First-principles data

formula & space group & theory & remark & magnetic moment per atom [Bohr magnetons per atom] \\
\hline
ZnAl$_3$GeN$_5$ & C222$_1$ & r2SCAN & - & 0.00 \\
bismuth indate & Pna2$_1$ & r2SCAN & - & 0.00 \\
Y$_2$FeCo$_3$Si$_4$ & C222 & r2SCAN & - & 0.00 \\
LiAuSe & P4/nmm & r2SCAN+D4 & - & 0.00 \\
HgCd$_3$In$_2$As$_2$S$_4$ & P1 & HSE06 & - & 0.00 \\
Ti$_5$Pt$_5$GaGe$_2$Si$_2$ & I-4m2 & r2SCAN & - & 0.00 \\
Sn3Ge & Pna21 & r2SCAN & - & 0.00 \\
DyCuO$_3$ & Pnma & r2SCAN+U+rVV10 & 4f moments left out & 0.00 \\
In$_2$GaAl$_2$O$_6$N & P6$_3$mc & r2SCAN & - & 0.00 \\
ZrRuTe & F-43m & r2SCAN & - & 0.00 \\
Si7C & P-43m & r2SCAN & - & 0.00 \\
Cs$_4$HgZnP$_2$ & R-3m & HSE06 & - & 0.00 \\
LuCu$_2$ScO$_4$ & P-3m1 & r2SCAN+U & - & 0.00 \\
MgCoCrO4 & Imma & r2SCAN+U & - & 0.00 \\
ordered PbSb$_{0.25}$P$_{0.75}$ & P-3 & r2SCAN+rVV10 & - & 0.00 \\
VW6O12 & R3 & r2SCAN & - & 0.16 \\